First-principles data

Within PBEsol+U, MnV3P4O16 (#6) (remark: without LO-TO splitting) is found to have a highest optical phonon frequency at Γ of 1175 1/cm.
Al4ZrC4 (#164) was studied in DFT-r2SCAN (remark: without LO-TO splitting), where its highest optical phonon frequency at Γ equals 869 1/cm.
RhPS (#198) was studied in DFT-r2SCAN (remark: without LO-TO splitting), where its highest optical phonon frequency at Γ equals 468 1/cm.
Within DFT-r2SCAN, SrCaS6 (C2) (remark: has imaginary modes; without LO-TO splitting) is found to have a highest optical phonon frequency at Γ of 489 1/cm.
Within r²SCAN+rVV10, BiSb2Te3 (P-3m1) (remark: without LO-TO splitting) is found to have a highest optical phonon frequency at Γ of 176 1/cm.
Within DFT-r2SCAN, La(CO3)(OH) (#19) (remark: without LO-TO splitting) is found to have a highest optical phonon frequency at Γ of 3627 1/cm.
VCuAgO4 (#82) was studied in DFT-r2SCAN (remark: without LO-TO splitting), where its highest optical phonon frequency at Γ equals 807 1/cm.
beta-V2Zn2O7 was studied in DFT-r2SCAN (remark: without LO-TO splitting), where its highest optical phonon frequency at Γ equals 924 1/cm.
MnLa2O2Se2 (#36) was studied in DFT-r2SCAN (remark: without LO-TO splitting), where its highest optical phonon frequency at Γ equals 544 1/cm.
Within DFT-r2SCAN, CsH3P2O7·H2O (#2) (remark: without LO-TO splitting) is found to have a highest optical phonon frequency at Γ of 3733 1/cm.
Within DFT-r2SCAN, Li2CsBS3 (#62) (remark: without LO-TO splitting) is found to have a highest optical phonon frequency at Γ of 876 1/cm.
Pt3MnO8 (#166) was studied in r²SCAN+rVV10 (remark: without LO-TO splitting), where its highest optical phonon frequency at Γ equals 621 1/cm.
Within DFT-r2SCAN, TiIn2CaO6 (#146) (remark: without LO-TO splitting) is found to have a highest optical phonon frequency at Γ of 644 1/cm.
Within DFT-r2SCAN, Al2Ca3P4 (#15) (remark: without LO-TO splitting) is found to have a highest optical phonon frequency at Γ of 435 1/cm.
Within r²SCAN+rVV10, La2ZrSe5 (Pnma) (remark: without LO-TO splitting) is found to have a highest optical phonon frequency at Γ of 235 1/cm.
Ca3MgSn2 (Ibam) was studied in DFT-r2SCAN (remark: without LO-TO splitting), where its highest optical phonon frequency at Γ equals 256 1/cm.
InAlW2O8 (P-3m1) was studied in r²SCAN+U (remark: has imaginary modes; without LO-TO splitting), where its highest optical phonon frequency at Γ equals 1043 1/cm.
MgSr2H6 (#164) was studied in DFT-r2SCAN (remark: has imaginary modes; without LO-TO splitting), where its highest optical phonon frequency at Γ equals 1323 1/cm.
TiCrZnS4 (#74) was studied in DFT-r2SCAN (remark: without LO-TO splitting), where its highest optical phonon frequency at Γ equals 392 1/cm.
Sb2S3 (#2) was studied in r²SCAN+rVV10 (remark: without LO-TO splitting), where its highest optical phonon frequency at Γ equals 350 1/cm.
Sn2PdAgF11 (#12) was studied in DFT-r2SCAN (remark: has imaginary modes; without LO-TO splitting), where its highest optical phonon frequency at Γ equals 614 1/cm.
Within DFT-r2SCAN, Au2Nb3 (#139) (remark: without LO-TO splitting) is found to have a highest optical phonon frequency at Γ of 248 1/cm.
CuS3O9 (#9) was studied in DFT-r2SCAN (remark: without LO-TO splitting), where its highest optical phonon frequency at Γ equals 1359 1/cm.
CaNb4O11 (P6322) was studied in DFT-r2SCAN (remark: without LO-TO splitting), where its highest optical phonon frequency at Γ equals 883 1/cm.
YAg3F7 (Cm) was studied in DFT-r2SCAN (remark: has imaginary modes; without LO-TO splitting), where its highest optical phonon frequency at Γ equals 452 1/cm.
Ni2LaGe2 (#139) was studied in DFT-r2SCAN (remark: without LO-TO splitting), where its highest optical phonon frequency at Γ equals 236 1/cm.
C4H6ClN3Zn (P21/c) was studied in r²SCAN+rVV10 (remark: without LO-TO splitting), where its highest optical phonon frequency at Γ equals 3140 1/cm.
Within r²SCAN+U, MgCrTiP3O12 (#161) (remark: without LO-TO splitting) is found to have a highest optical phonon frequency at Γ of 1251 1/cm.
Within DFT-r2SCAN, NaDy(SO4)2·H2O (#152) (remark: has imaginary modes; without LO-TO splitting) is found to have a highest optical phonon frequency at Γ of 3806 1/cm.
Within DFT-r2SCAN, Al3RhS6 (R-3) (remark: without LO-TO splitting) is found to have a highest optical phonon frequency at Γ of 398 1/cm.
VScSbO6 (#15) was studied in r²SCAN+U (remark: without LO-TO splitting), where its highest optical phonon frequency at Γ equals 738 1/cm.
Within r²SCAN+rVV10, Nb3Cl8 (#164) (remark: without LO-TO splitting) is found to have a highest optical phonon frequency at Γ of 405 1/cm.